{"compound": "Zr₂FePt₉", "space_group": "#123", "system": "W atom occupying a Zr lattice site (WZr), on 1 of 4 sublattice sites", "method": "PBEsol", "remark": "not the ground state", "lattice constant a [Å]": 3.949, "lattice constant c [Å]": 11.78, "mean distance from the doped site to its 12 nearest neighbours [Å]": 2.770, "change in volume per atom [%]": -0.902}
{"compound": "Sc₂RuIr", "space_group": "#225", "method": "r2SCAN", "lattice constant a [Å]": 6.399, "density [g/cm³]": 9.713, "mean distance to the nearest neighbour [Å]": 2.771, "shortest distance between two atoms [Å]": 2.771}
{"compound": "CrGaSe₃", "space_group": "#9", "method": "r2SCAN+rVV10", "lattice constant a [Å]": 3.771, "lattice constant b [Å]": 19.27, "lattice constant c [Å]": 6.154}
{"compound": "Mg4IrPtSi2", "space_group": "P-6m2", "method": "r2SCAN", "lattice constant a [Å]": 4.222, "lattice constant c [Å]": 8.642, "density [g/cm³]": 6.731, "mean distance to the nearest neighbour [Å]": 2.624, "shortest distance between two atoms [Å]": 2.437}
{"compound": "Zn₃In₂Se₆", "space_group": "#146", "system": "S atom occupying a Se lattice site (SSe) (site 1 of 4), on 1 of 18 sublattice sites", "method": "r2SCAN", "lattice constant a [Å]": 6.982, "lattice constant c [Å]": 19.92, "mean distance from the doped site to its 4 nearest neighbours [Å]": 2.450, "change in volume per atom [%]": -1.024}
{"compound": "ordered Hf₀.₅ZrTi₀.₅N", "space_group": "#38", "system": "S atom occupying a N lattice site (SN) (next to 2 Hf, 2 Ti and 2 Zr), on 1 of 8 sublattice sites", "method": "r2SCAN", "lattice constant a [Å]": 3.270, "lattice constant b [Å]": 7.774, "lattice constant c [Å]": 7.327, "mean distance from the doped site to its 6 nearest neighbours [Å]": 2.403, "change in volume per atom [%]": 3.636}
{"compound": "Sr2Ga2Al", "space_group": "C2/m", "method": "r2SCAN", "lattice constant a [Å]": 11.56, "lattice constant b [Å]": 4.619, "lattice constant c [Å]": 11.48}
{"compound": "Y4Zn3Al", "space_group": "Pmmm", "system": "Ca substituting for Y (next to 2 Al and 6 Zn), 1 in 16", "method": "r2SCAN", "lattice constant a [Å]": 3.573, "lattice constant b [Å]": 5.071, "lattice constant c [Å]": 10.14, "mean distance from the doped site to its 8 nearest neighbours [Å]": 3.174, "change in volume per atom [%]": 0.333}
{"compound": "Y₄ScS₅", "space_group": "#139", "method": "r2SCAN", "lattice constant a [Å]": 3.873, "lattice constant c [Å]": 27.31}
{"compound": "BiTaO4", "space_group": "P-1", "system": "Ni substituting for Ta (site 1 of 2), 1 in 4", "method": "HSE06", "lattice constant a [Å]": 5.448, "lattice constant b [Å]": 7.562, "lattice constant c [Å]": 7.677, "mean distance from the doped site to its 6 nearest neighbours [Å]": 1.878, "change in volume per atom [%]": -5.806}
{"compound": "ZrS₂", "space_group": "#36", "observed": "ZrS2 (P-3m1): density 3.82 g/cm³ (pycnometry)", "method": "r2SCAN+D3(BJ)", "lattice constant a [Å]": 3.673, "lattice constant b [Å]": 6.360, "lattice constant c [Å]": 11.80, "density [g/cm³]": 3.743, "mean distance to the nearest neighbour [Å]": 2.562, "mean distance from Zr to its 6 nearest neighbours [Å]": 2.563}
{"compound": "Mn₄N", "space_group": "#221", "system": "Bi atom occupying a Mn lattice site (BiMn) (12-fold site), with 3.12% bismuth", "method": "PBEsol", "remark": "doubtful", "lattice constant a [Å]": 3.727, "mean distance from the doped site to its 12 nearest neighbours [Å]": 2.893, "change in volume per atom [%]": 3.413}
{"compound": "Ti₂TaMoCo₈", "space_group": "#25", "system": "Sc atom occupying a Ti lattice site (ScTi) (next to 12 Co, 2 Ta and 2 Ti), on 1 of 4 sublattice sites", "method": "PBEsol", "lattice constant a [Å]": 4.658, "lattice constant b [Å]": 4.669, "lattice constant c [Å]": 6.603, "mean distance from the doped site to its 16 nearest neighbours [Å]": 2.807, "change in volume per atom [%]": 1.133}
{"compound": "Ir₂PdSn₄", "space_group": "#166", "system": "Zn atom occupying a Sn lattice site (ZnSn) (6-fold site), on 1 of 16 sublattice sites", "method": "r2SCAN", "lattice constant a [Å]": 4.190, "lattice constant c [Å]": 28.20, "mean distance from the doped site to its 6 nearest neighbours [Å]": 2.766, "change in volume per atom [%]": -0.912}
{"compound": "rock-salt InP", "space_group": "Fm-3m", "method": "r2SCAN", "lattice constant a [Å]": 5.495}
{"compound": "Pb4Sn4Se2SbTe5", "space_group": "R3m", "system": "middle pair", "method": "r2SCAN", "lattice constant a [Å]": 8.877, "lattice constant c [Å]": 45.05, "shortest distance between the two Sb atoms [Å]": 6.303}
{"compound": "LiNbO3-type ZnTiO3", "space_group": "R3c", "system": "Re substituting for Ti, 1 in 8", "method": "r2SCAN", "lattice constant a [Å]": 5.100, "lattice constant c [Å]": 13.74, "mean distance from the doped site to its 3 nearest neighbours [Å]": 1.992, "change in volume per atom [%]": 0.593}
{"compound": "Ag2ZnGeS4", "space_group": "Pmn21", "system": "Cd substituting for Zn, 1 in 4", "method": "r2SCAN", "lattice constant a [Å]": 7.525, "lattice constant b [Å]": 7.097, "lattice constant c [Å]": 6.540, "mean distance from the doped site to its 4 nearest neighbours [Å]": 2.542, "change in volume per atom [%]": 1.691}
{"compound": "MgYPd₅P₂", "space_group": "#123", "system": "Co atom occupying a Pd lattice site (CoPd) (14-fold site), on 1 of 20 sublattice sites", "method": "r2SCAN", "lattice constant a [Å]": 4.080, "lattice constant c [Å]": 8.508, "mean distance from the doped site to its 14 nearest neighbours [Å]": 2.868, "change in volume per atom [%]": -0.331}
{"compound": "Be₁₇Hf₂", "space_group": "#166", "observed": "a = 7.494, c = 10.93 Å (Nb2Be17 type)", "method": "r2SCAN", "lattice constant a [Å]": 7.467, "lattice constant c [Å]": 10.89}
{"compound": "BaZnHgAlGe", "space_group": "#5", "method": "r2SCAN", "lattice constant a [Å]": 6.353, "lattice constant b [Å]": 11.63, "lattice constant c [Å]": 4.431, "density [g/cm³]": 7.122, "mean distance to the nearest neighbour [Å]": 2.837, "mean distance from Zn to its 4 nearest neighbours [Å]": 2.692}
{"compound": "Cd₃Zn₃S₂Se₄", "space_group": "#6", "method": "r2SCAN", "lattice constant a [Å]": 7.108, "lattice constant b [Å]": 4.091, "lattice constant c [Å]": 10.13, "density [g/cm³]": 5.149, "mean distance to the nearest neighbour [Å]": 2.458, "β of the conventional cell [°]": 90.26}
{"compound": "MgY₃Ni₈", "space_group": "#8", "method": "r2SCAN", "lattice constant a [Å]": 8.607, "lattice constant b [Å]": 4.969, "lattice constant c [Å]": 8.635}
{"compound": "NiBF₅", "space_group": "#15", "system": "O atom occupying a F lattice site (OF) (site 1 of 3), on 1 of 20 sublattice sites", "method": "r2SCAN", "remark": "not the ground state", "lattice constant a [Å]": 7.316, "lattice constant b [Å]": 7.106, "lattice constant c [Å]": 7.090, "mean distance from the doped site to its 2 nearest neighbours [Å]": 1.811, "change in volume per atom [%]": -0.014}
{"compound": "chalcopyrite ZnSiAs₂", "system": "Cu atom occupying a Si lattice site (CuSi), on 1 of 10 sublattice sites", "method": "r2SCAN", "lattice constant a [Å]": 5.567, "lattice constant c [Å]": 11.06, "mean distance from the doped site to its 4 nearest neighbours [Å]": 2.351, "change in volume per atom [%]": -0.217}
{"compound": "BaSi₇P₁₀", "space_group": "#1", "system": "Se atom occupying a P lattice site (SeP) (site 4 of 10), with 5% selenium", "method": "r2SCAN", "lattice constant a [Å]": 6.201, "lattice constant b [Å]": 8.130, "lattice constant c [Å]": 8.215, "mean distance from the doped site to its 3 nearest neighbours [Å]": 2.393, "change in volume per atom [%]": -0.036}
{"compound": "wurtz-stannite Cu₂CdSiS₄", "system": "Nb atom occupying a Si lattice site (NbSi), on 1 of 4 sublattice sites", "method": "HSE06", "lattice constant a [Å]": 7.716, "lattice constant b [Å]": 6.541, "lattice constant c [Å]": 6.308, "mean distance from the doped site to its 4 nearest neighbours [Å]": 2.336, "change in volume per atom [%]": 2.105}
{"compound": "Na₂YScSe₄", "space_group": "#10", "method": "HSE06", "lattice constant a [Å]": 6.976, "lattice constant b [Å]": 4.028, "lattice constant c [Å]": 7.320, "β of the conventional cell [°]": 108.5}
{"compound": "Ba₄SrB₃N₆", "space_group": "#229", "system": "K atom occupying a Ba lattice site (KBa), on 1 of 8 sublattice sites", "method": "r2SCAN", "lattice constant a [Å]": 7.992, "mean distance from the doped site to its 6 nearest neighbours [Å]": 2.958, "change in volume per atom [%]": -0.439}
{"compound": "VPd₃Cu₂", "system": "thin film exposing the (101) face, film thickness ca. 13 Å, Miller indices {301} referred to the underlying tetragonal lattice", "method": "PBEsol", "lattice constant a [Å]": 2.729, "lattice constant b [Å]": 11.00, "mean distance to the nearest neighbour [Å]": 2.558, "height between the outermost atoms [Å]": 12.23}
{"compound": "ordered Hf₀.₆Zr₀.₄S₁.₆Te₀.₄", "space_group": "#164", "system": "Cl atom occupying a S lattice site (ClS) (site 1 of 4), on 1 of 32 sublattice sites", "method": "r2SCAN+D3(BJ)", "lattice constant a [Å]": 3.693, "lattice constant c [Å]": 30.49, "mean distance from the doped site to its 3 nearest neighbours [Å]": 2.666, "change in volume per atom [%]": -0.232}
{"compound": "Mn₂PdAu₃", "space_group": "#65", "method": "r2SCAN", "lattice constant a [Å]": 4.041, "lattice constant b [Å]": 12.33, "lattice constant c [Å]": 3.928}